Calculations on Ru(EtCp)2 adsorbed on a free monolayer of MoS2, with one top S in 16 missing (coverage 0.72 per nm², intact) with r²SCAN+rVV10 (remark: the gap nearly closes, so it's sensitive to the cell and method) yield a closest-contact distance between adsorbate H and surface S atoms not bonded to each other of 2.85 Å.